With rev-vdW-DF2, we obtain for Cd2I3P3Si2 (Cm, #8) (at 2 gigapascals) an a of 20.57 Å, a b-axis length of 3.694 Å, a lattice constant c of 6.414 Å, a volumetric mass density of 5.341 g/cm^3, a mean distance to the closest neighbouring atom of 2.582 Å and a minimum distance from Si to its nearest neighbors of 2.341 Å.
With r2SCAN+D3(BJ), we obtain for Cd2ZnCl6 (P-3m1) (+4.5% uniaxial strain along [11-20]) an a of 3.714 Å, a lattice constant c of 17.33 Å, a volumetric mass density of 3.916 g/cm^3, a mean distance to the closest neighbouring atom of 2.530 Å, a minimum distance from Cl to its nearest neighbors of 2.400 Å and a largest Cl–ligand distance in the first coordination shell of 2.649 Å.
With DFT-PBE, we obtain for Al2As4Ga3P (R3m, #160) an a of 4.026 Å, a lattice constant c of 49.30 Å, a volumetric mass density of 4.274 g/cm^3, a mean distance to the closest neighbouring atom of 2.451 Å, a minimum distance from P to its nearest neighbors of 2.386 Å and a largest P–ligand distance in the first coordination shell of 2.441 Å.
Calculations on NO2SrTa (C2/m, #12) with DFT-PBEsol yield an a of 11.38 Å, a b-axis length of 8.000 Å, a lattice constant c of 5.731 Å, a volumetric mass density of 8.006 g/cm^3, a mean distance to the closest neighbouring atom of 2.118 Å and a β (conventional cell) of 90.18 °.
Calculations on HfN2Zr (P4/nmm, #129) (+2% biaxial strain parallel to (001)) with DFT-PBE yield an a of 3.291 Å, a lattice constant c of 9.061 Å, a volumetric mass density of 10.07 g/cm^3, a mean distance to the closest neighbouring atom of 2.242 Å, a minimum distance from Hf to its nearest neighbors of 2.219 Å and a largest Hf–ligand distance in the first coordination shell of 2.328 Å.
Calculations on O4SiSn (C2, #5) (+1% axial strain in the [100] direction) with DFT-PBE yield an a of 5.373 Å, a b-axis length of 9.404 Å, a lattice constant c of 9.005 Å, a volumetric mass density of 3.078 g/cm^3, a mean distance to the closest neighbouring atom of 1.708 Å and a minimum distance from Si to its nearest neighbors of 1.622 Å.
With DFT (r2SCAN), we obtain for GaIn2PSb2 (I-4m2, #119) (+1% axial strain in the [001] direction) an a of 4.367 Å, a lattice constant c of 18.81 Å, a volumetric mass density of 5.314 g/cm^3, a mean distance to the closest neighbouring atom of 2.634 Å, a minimum distance from Sb to its nearest neighbors of 2.661 Å and a largest Sb–ligand distance in the first coordination shell of 2.801 Å.
With DFT-PBE, we obtain for DyGa3Ni2 (P6/mmm, #191) an a of 9.001 Å and a lattice constant c of 4.064 Å.
Calculations on Sb2SeTe2 (C2/m, #12) with PBE+D3(BJ) yield an a of 15.00 Å, a b-axis length of 4.142 Å, a lattice constant c of 9.353 Å, a volumetric mass density of 6.619 g/cm^3, a mean distance to the closest neighbouring atom of 2.811 Å and a β (conventional cell) of 93.99 °.
Calculations on AlBNP (P3m1, #156) with DFT-PBE yield an a of 3.173 Å, a lattice constant c of 5.331 Å, a volumetric mass density of 2.957 g/cm^3, a mean distance to the closest neighbouring atom of 1.777 Å, a minimum distance from P to its nearest neighbors of 1.982 Å and a largest P–ligand distance in the first coordination shell of 1.982 Å.
With DFT-PBEsol, we obtain for FNZr (F-43m, #216) an a of 5.153 Å, a volumetric mass density of 6.029 g/cm^3 and a mean distance to the closest neighbouring atom of 2.231 Å.
With DFT-PBEsol, we obtain for Si5C4Ge (R3m) (at 12 GPa) (remark: doubtful: the cell's symmetry or starting geometry may have kept it from a lower structure) an a of 3.035 Å, a lattice constant c of 41.59 Å, a volumetric mass density of 3.920 g/cm^3, a mean distance to the closest neighbouring atom of 1.903 Å, a minimum distance from Si to its nearest neighbors of 1.845 Å and a largest Si–ligand distance in the first coordination shell of 1.877 Å.